First-principles data

Task: estimate the HSE06 result for the point defect Pt(Zn) in ilmenite-type ZnGeO3 (1 in 8).
Answer: substitution energy E_sub 4.8 eV